Computed values

B1 Na1 O4 Ti1 (I-4) | r2SCAN+D3(BJ)-ATM | E_form: -2.8 eV/atom
Cd1 Hg2 Se4 Sn1 (I-42m) | PBEsol | E_form: -0.3 eV/atom
In1 Sc1 Se2 (R-3m) | PBEsol | E_form: -1.2 eV/atom
Cd4OSe3 (Pmn21) | SevenNet-l3i5+D3(BJ) (machine-learned potential) | E_form: -0.7 eV/atom
CaSc4Ni5 (P4/mmm) | LDA (remark: doubtful: it includes the strain energy of another functional's geometry) | E_form: -0.4 eV/atom
Pt6TeSe5 (R32) | SCAN (remark: doubtful: it includes the strain energy of another functional's geometry) | E_form: -0.1 eV/atom
Ag1 Cs1 O1 (I4/mmm) | r2SCAN+D3(BJ) | E_form: -0.9 eV/atom
Ge1 Ni1 V1 (Pnma) | PBEsol | E_form: -0.4 eV/atom
Co1 Te1 Y3 (P21/m) | AM05 (remark: doubtful: it includes the strain energy of another functional's geometry) | E_form: -0.6 eV/atom
Hf3ZrPd2 (P4mm) | rev-vdW-DF2 (remark: doubtful: it includes the strain energy of another functional's geometry) | E_form: -0.5 eV/atom
Al6 Nb1 Ti5 (Immm) | PBEsol | E_form: -0.4 eV/atom
CsZn2BO3Cl2 (R32) | PBEsol | E_form: -1.9 eV/atom
Cr1 Mn1 Si1 V1 (F-43m) | r2SCAN-L (remark: doubtful: it includes the strain energy of another functional's geometry) | E_form: -0.4 eV/atom
Co4 Ge2 Hf1 Si2 Ta2 (Immm) | HSE06 (remark: doubtful: it includes the strain energy of another functional's geometry) | E_form: -0.4 eV/atom
Ag2ZnSiO4 (I-4) | MACE-MPA-0+D3(BJ) (machine-learned potential) | E_form: -1.6 eV/atom
Bi4 Br1 Ca4 I3 O8 (Cm) | PBEsol | E_form: -2.0 eV/atom
Ge8 S3 Se1 Te4 (Cm) | LDA (remark: doubtful: it includes the strain energy of another functional's geometry) | E_form: -0.2 eV/atom
Ga3 In2 N7 Sc2 (Cm) | PET-MAD-S 1.6+D3(BJ) (machine-learned potential) | E_form: -0.7 eV/atom
Y8TeSeS6 (Immm) | BEEF-vdW | E_form: -1.9 eV/atom
Co2PdNi4 (R3m) | SevenNet-l3i5 (machine-learned potential) | E_form: 0.0 eV/atom
Ag3 Pd1 Sr2 Zn4 (P-4m2) | r²SCAN | E_form: -0.3 eV/atom
At5 K4 Na1 (R-3m) | r²SCAN | E_form: -1.7 eV/atom
Al1 As2 Ga5 P4 (Pm) | optB86b-vdW (remark: doubtful: it includes the strain energy of another functional's geometry) | E_form: -0.4 eV/atom
Sb4STe5 (Cm) | r2SCAN+D4 | E_form: -0.1 eV/atom
Ag2 Ir1 Y3 (P-3m1) | vdW-DF-C09 (remark: doubtful: it includes the strain energy of another functional's geometry) | E_form: -0.5 eV/atom
Al1 Ga2 Ir2 La2 (Cm) | r²SCAN | E_form: -0.8 eV/atom
red lead (Pb3O4) | MS1 (remark: doubtful: it includes the strain energy of another functional's geometry) | E_form: -1.0 eV/atom; vs measured: formation enthalpy -176 kcal/mol (298 K)
As2 C1 V2 (R-3m) | HSE06+D3(BJ) (remark: doubtful: it includes the strain energy of another functional's geometry) | E_form: -0.4 eV/atom
Al3 Ga3 Ti8 (C2/m) | SevenNet-0 (machine-learned potential) | E_form: -0.4 eV/atom
BaCaC2O6 (P21/m) | MACE-MPA-0 (machine-learned potential) | E_form: -2.4 eV/atom
Ge1 Ni1 Pt5 Si2 (I-4m2) | r²SCAN | E_form: -0.6 eV/atom
AgTlS2 (I-42d) | r²SCAN | E_form: -0.2 eV/atom